[r2SCAN+D3(BJ)] Pd1 V5(100) slab [C2/m], 13.3 Å film: density of states within about 0.2 eV of the Fermi level = 0.927 states/eV per atom
[SOGGA] Cu3 Sn1 [I4/mmm], neutral vacant Sn site, 32-atom cell (remark: doubtful): density of states within about 0.4 eV of the Fermi level = 0.247 states/eV per atom
[r2SCAN] Ba1 In1 Rh2(112̄0) slab [R3̄m], 4.6 Å film: mean distance to the nearest neighbour = 2.662 Å, distance between the film's outermost nuclei = 2.859 Å, shortest distance between two atoms = 2.485 Å
[r2SCAN+D3(BJ)-ATM] Al3 Ga4 P7 [Imm2], neutral vacant Al site (site 2 of 2), 28-atom cell (remark: doubtful: the moment doesn't fit the electron count, so bands are partly filled on this k-mesh): calculated widest gap near the Fermi level = 1.067 eV, calculated gap between filled and empty levels = 0.000 eV
[HSE06] In1 Nb1 S2(112̄0) slab [P6̄m2], 9.8 Å film: work function = 4.3 eV
[SevenNet-l3i5 (machine-learned potential)] 211 MAX phase Ta₂AlC, substitutional Fe impurity at the Al site, 1 in 8: substitution energy = 1.8 eV
[PBEsol] As1 N3 O2 Si4 [P1]: formation energy = -1.3 eV/atom
[OFR2] Al2 Nb2 Ti3 [R3̄m], neutral vacant Nb site, 28-atom cell: density of states within about 0.4 eV of the Fermi level = 1.018 states/eV per atom
[r2SCAN] Co3 Ru1 Si8 [Fmmm], neutral antisite Si on the Co sublattice (site 2 of 2), 24-atom cell: mean outward shift of the defect site's first shell of neighbours = 0.129 Å, largest shift of a host atom = 0.142 Å
[r2SCAN] Gd2S3-type scandium oxide(100) slab [Pnma], 5.6 Å film: ionization energy = 7.0 eV
[PBEsol] Cr1 Mo1 Sc2 [P4mm], neutral vacant Cr site, 32-atom cell, from the pure elements: formation energy = 1.6 eV
[HSE06] Al2 In1 N3(010) slab [Imm2], 14.6 Å film: calculated band gap = 2.7 eV
[PBEsol] GaBAs2 [P3m1], (11-20) surface, 11.0 Å film: calculated smallest direct gap = 0.773 eV
[HSE06] Hf1 Si2 Ta2 W1 [Fmm2]: density of states within about 0.4 eV of the Fermi level = 0.444 states/eV per atom
[N12] HfZrSn [P4/nmm], (100) surface, 10.2 Å film: surface energy = 2.0 J/m2
[PBEsol+DMFT] Ga3 Pd1 Sr2 [P6̄m2], neutral antisite Ga on the Pd sublattice, 24-atom cell: largest lasting moment of a d shell in the paramagnet = 0.006 μB, largest instantaneous moment of a d shell = 0.602 μB